When cubic ruthenium ditelluride (110) with a cubic sodium iodide (110) overlayer, lattice match 2 is calculated with r²SCAN+rVV10 with HSE06 band edges, the valence-band edge of the film above that of the substrate is -1.45 eV and the conduction-band edge of the film above that of the substrate is 2.32 eV.

When silver(111) on ζ-Fe2N-structured dimolybdenum carbide (111) is calculated with r²SCAN+rVV10, the interfacial work of separation is 2.37 J/m², the effective work of adhesion min(W_sep, 2γ_metal) is 2.37 J/m², the contact angle (CA) is 23.7 deg and the interface spacing is 1.68 Å.

We ran r²SCAN+rVV10 on a film of cubic niobium carbide (100) on tetragonal copper dialuminide (110) and found that its interfacial work of separation is 1.68 J/m², its minimum interfacial distance is 2.07 Å and its Φ(film) − Φ(substrate) is -0.735 eV.

We ran r²SCAN+rVV10 with HSE06 band edges on tetragonal xenon difluoride (110) with a cubic calcium fluoride (110) overlayer and found that its valence-band edge of the film above that of the substrate is -0.623 eV and its conduction-band edge of the film above that of the substrate is 4.99 eV.

We ran r²SCAN+rVV10 on a film of monoclinic arsenic telluride (201) on cubic SnF3(100) and found that its interfacial work of separation is 0.204 J/m², its minimum interfacial distance is 3.00 Å and its dipole potential step across the interface is -0.733 eV.

We ran r²SCAN+rVV10 on a film of cubic strontium chloride (110) on hexagonal cadmium selenide (11-20), lattice match 4 and found that its interfacial work of separation is 0.281 J/m², its minimum interfacial distance is 2.58 Å and its dipole potential step across the interface is -0.875 eV.

When alpha-Zr5Si4 is calculated with r2SCAN meta-GGA, the bulk modulus B0 is 140 GPa.

When cubic silicon(100) with a tetragonal calcium hydride iodide (001) overlayer, lattice match 3 is calculated with r²SCAN+rVV10 with HSE06 band edges, the valence-band edge of the film above that of the substrate is -1.68 eV and the conduction-band edge of the film above that of the substrate is 1.12 eV.

We ran HSE06 + SOC on the In0.4375Al0.5625P/magnesium sulfide heterojunction, strained to Ge (110) and found that its valence-band edge of the first layer above that of the second layer is 1.95 eV, its theoretical bandgap of the first layer is 2.20 eV and its theoretical bandgap of the second layer is 4.53 eV.

When a film of cubic barium fluoride (111) on cubic aluminum antimonide (111)A, lattice match 3 is calculated with r²SCAN+rVV10, the interfacial work of separation is 1.05 J/m², the minimum interfacial distance is 1.84 Å and the dipole potential step across the interface is -1.36 eV.

We ran r²SCAN+rVV10 on a film of orthorhombic distrontium germanide (100) on hexagonal zinc oxide (10-10) and found that its interfacial work of separation is 1.62 J/m², its minimum interfacial distance is 2.38 Å and its dipole potential step across the interface is -1.96 eV.

We ran r2SCAN meta-GGA on Tl2Ge2O7 [Imma] and found that its ΔHf is -1.32 eV/atom.

When ZnGa6GeP8 [No. 111] is calculated with G0W0 with spin-orbit coupling, the theoretical band-gap energy is 1.81 eV.

We ran r²SCAN+rVV10 with HSE06 band edges on cubic strontium titanate (110) with a cubic potassium tantalate (110) overlayer, lattice match 2 and found that its valence-band edge of the film above that of the substrate is -0.257 eV and its conduction-band edge of the film above that of the substrate is -0.162 eV.

When the CdZnTe2(110)–lanthanum disilicide interface is calculated with r2SCAN meta-GGA, the interface energy per unit area is -0.149 J/m².

When a film of cubic sodium fluoride (100) on cubic lithium iodide (100) is calculated with r²SCAN+rVV10, the interfacial work of separation is 0.279 J/m², the minimum interfacial distance is 1.83 Å and the dipole potential step across the interface is -1.68 eV.

When a film of hexagonal titanium(0001) on trigonal lanthanum oxysulfide (0001) is calculated with r²SCAN+rVV10, the minimum interfacial distance is 1.93 Å and the dipole potential step across the interface is 2.45 eV.

When a film of monoclinic tricalcium tungstate (010) on monoclinic lanthanum disilicate (011) is calculated with r²SCAN+rVV10, the interfacial work of separation is 1.49 J/m², the minimum interfacial distance is 2.26 Å and the dipole potential step across the interface is 2.80 eV.

When NbP [I41md] is calculated with r2SCAN meta-GGA, the theoretical density is 6.44 g cm⁻³, the decomposition energy ΔEd (compound minus competing phases) is -166 meV atom⁻¹, the cohesive energy is 6.02 eV/atom and the density of states at the Fermi energy is 0.05 per eV per atom. When NbP (I41md) is measured, the density is 6.48 g/cm³ (β).

When W(110) on Y2Si2O7(110) (thortveitite structure) is calculated with r²SCAN+rVV10 with HSE06 band edges, the Schottky barrier Φn is 1.94 eV.

We ran r2SCAN meta-GGA on the (111) facet of Hf2Ta4N3 [No. 136] and found that its surface energy is 2.64 J/m².

We ran r²SCAN+rVV10 with HSE06 band edges on cubic aluminum phosphide (110) with a silica(100) (P41212) overlayer and found that its valence-band edge of the film above that of the substrate is -3.13 eV and its conduction-band edge of the film above that of the substrate is 2.16 eV.

We ran r²SCAN+rVV10 on a film of cubic potassium magnesium fluoride (100) on tetragonal bismuth oxychloride (001) and found that its interfacial work of separation is 0.409 J/m², its minimum interfacial distance is 2.69 Å and its dipole potential step across the interface is 0.530 eV.

We ran r²SCAN+rVV10 on Ba5As3Br [No. 193] and found that its average volume per atom is 34.5 A^3/atom.

We ran r2SCAN meta-GGA on amorphous Si0.8Sc0.2O1.16N0.5 on 4H-SiC (remark: a learned potential made the glass) and found that its ρ (insulator) is 2.60 g cm⁻³ and its relative permittivity of the insulating film at optical frequencies is 2.92.

When a film of trigonal zirconium disulfide (0001) on cubic aluminum phosphide (110) is calculated with r²SCAN+rVV10, the interfacial work of separation is 0.269 J/m², the minimum interfacial distance is 2.36 Å and the dipole potential step across the interface is 0.0761 eV.

When monolayer indium monoselenide in contact with Nb2CS2 is calculated with r²SCAN+rVV10, the work of adhesion W_adh for rigid separation is 0.257 J/m², the interface distance d is 3.31 Å, the WF of the contact is 5.88 eV and the vacuum level (VL) shift due to the added sheet is -0.243 eV.

When a film of cubic potassium chloride (100) on rhombohedral sodium lutetium sulfide (10-14) is calculated with r²SCAN+rVV10, the interfacial work of separation is 0.265 J/m², the minimum interfacial distance is 2.80 Å and the dipole potential step across the interface is -0.706 eV.

We ran r2SCAN meta-GGA on RbC9 [No. 12] and found that its ΔHf is -0.05 eV/atom.

We ran r²SCAN+rVV10 with HSE06 band edges on cubic aluminum(100)/tetragonal zinc diphosphide (001) (remark: this method failed a lab check: a barrier's change between two metals on one substrate) and found that its Schottky barrier Φn is 0.780 eV and its Schottky barrier Φp is 1.34 eV.

We ran r²SCAN+rVV10 on a film of cubic lithium antimonide (111) on cubic magnesium germanide (111) and found that its interfacial work of separation is 1.25 J/m², its minimum interfacial distance is 2.68 Å and its dipole potential step across the interface is -0.418 eV.

When Pm-3m CuAu3(110) on F-43m AlAs(110) is calculated with r²SCAN+rVV10 with HSE06 band edges (remark: this method failed a lab check: a barrier's change between two metals on one substrate), the Schottky barrier Φn is 1.07 eV and the Schottky barrier Φp is 0.907 eV.